At the r2SCAN+rVV10 level, SiH3 adsorbed on hydroxylated monoclinic HfO2(-111), with 2.3 terminal OH and 2.3 bridging OH per nm² (coverage 0.76 per nm², intact) shows a shortest H-Hf bond length between adsorbate and surface of 2.15 Å, a shortest Si-O bond length between adsorbate and surface of 1.73 Å and a largest-magnitude change in Si-H bond length on adsorption (signed) of 0.086 Å.